Calculated properties

rVV10 gives octafluoronaphthalene (C₁₀F₈) (at 1 gigapascals) a lowest optical phonon frequency at Γ (imaginary shown as negative) of 36.03 cm⁻¹. DFT-PBEsol gives In₅PtHf [P4/mmm] a lowest optical phonon frequency at Γ (imaginary shown as negative) of 60.86 cm⁻¹. DFT-PBEsol predicts that AlAg₂AuSc₄ [R3̄m] has a lowest optical phonon frequency at Γ (imaginary shown as negative) of 47.08 cm⁻¹. MACE-MPA-0 (machine-learned potential) gives Ga₂NiRh₃ [P3̄m1] a lowest optical phonon frequency at Γ (imaginary shown as negative) of 112.3 cm⁻¹. DFT-HSE06 gives ScLiRb₂H₆ [Fm3̄m] a lowest optical phonon frequency at Γ (imaginary shown as negative) of 91.01 cm⁻¹. SevenNet-0 (machine-learned potential) gives In₄ZnP₄Se [R3m] a lowest optical phonon frequency at Γ (imaginary shown as negative) of 38.72 cm⁻¹. rev-vdW-DF2 gives ZnPbSe₂ [Pmmn] a lowest optical phonon frequency at Γ (imaginary shown as negative) of 13.13 cm⁻¹. DFT-PBEsol gives Li₂Ba₂AsBi [P6̄m2] a lowest optical phonon frequency at Γ (imaginary shown as negative) of 60.82 cm⁻¹. PET-OMAD-S (machine-learned potential) predicts that Ag₂CaSe₂ [P3̄m1] has a lowest optical phonon frequency at Γ (imaginary shown as negative) of 61.20 cm⁻¹. PET-MAD-S 1.6 (machine-learned potential) gives AuNa₄I₂Cl [P1̄] a lowest optical phonon frequency at Γ (imaginary shown as negative) of 15.71 cm⁻¹. DFT-HSE06 gives AlAgNiTa [F4̄3m] a lowest optical phonon frequency at Γ (imaginary shown as negative) of 142.8 cm⁻¹. DFT-PBEsol gives CoIrHfSc [F4̄3m] a lowest optical phonon frequency at Γ (imaginary shown as negative) of 146.1 cm⁻¹. SevenNet-0+D3(BJ) (machine-learned potential) gives HgAg₂SiS₂Se₂ [Fmm2] a lowest optical phonon frequency at Γ (imaginary shown as negative) of 16.10 cm⁻¹. rVV10 predicts that C₃₄H₂₈N₄ [C2/m] (at 1.5 gigapascals) has a lowest optical phonon frequency at Γ (imaginary shown as negative) of 27.39 cm⁻¹. MACE-MPA-0 (machine-learned potential) gives Ga₂SnTi₅O₂ [Amm2] a lowest optical phonon frequency at Γ (imaginary shown as negative) of 42.85 cm⁻¹. DFT-PBEsol gives Co₄MnTi [F4̄3m] a lowest optical phonon frequency at Γ (imaginary shown as negative) of 134.3 cm⁻¹. MACE-MPA-0 (machine-learned potential) gives In₃AuNi [P2/m] a lowest optical phonon frequency at Γ (imaginary shown as negative) of 38.62 cm⁻¹. PET-MAD-S 1.6 (machine-learned potential) gives ZnCdSSe [R3m] a lowest optical phonon frequency at Γ (imaginary shown as negative) of 49.76 cm⁻¹. SevenNet-0 (machine-learned potential) gives Ti₂WNb₃C₆ [C2/m] a lowest optical phonon frequency at Γ (imaginary shown as negative) of 83.94 cm⁻¹. DFT (LDA) predicts that Bi₂Ti₃HfP₂ [P3m1] has a lowest optical phonon frequency at Γ (imaginary shown as negative) of 73.09 cm⁻¹. vdW-DF3-opt1 gives AlAuS₂ [I4̄2d] a lowest optical phonon frequency at Γ (imaginary shown as negative) of -37.73 cm⁻¹. SevenNet-0+D3(BJ) (machine-learned potential) gives GaAgCl₄ [P1̄] a lowest optical phonon frequency at Γ (imaginary shown as negative) of 25.91 cm⁻¹. DFT-PBEsol gives Ag₃PS₄ [P4̄3m] a lowest optical phonon frequency at Γ (imaginary shown as negative) of 11.77 cm⁻¹. PET-OMat-S (machine-learned potential) predicts that NiCo₆Fe₂Y₃ [R3̄m] has a lowest optical phonon frequency at Γ (imaginary shown as negative) of 78.60 cm⁻¹.